Calculated properties

Crystal & Case & Theory & Remark & Quadrupole coupling C_Q of ⁶⁷Zn [MHz] & Field-gradient asymmetry η \\
\hline
am-InGaZnO4 & Zn atom (with a share of the trapped electrons; neighbours O at 2.01, 2.01 and 2.26 Å; nearest metal Zn at 2.44 Å; 2.42 Å from the defect) at an O vacancy (charge 0; the missing O was bonded to 1 Ga and 2 Zn; nearest metals Zn at 1.8 Å, Zn at 2.4 Å, Ga at 3.5 Å, Zn at 3.6 Å and Zn at 3.6 Å) & DFT (r2SCAN) & such values missed their lab check; a learned potential made the glass; it may ionize in a larger cell; includes a lasting rearrangement of the glass & 22.6 & 0.29 \\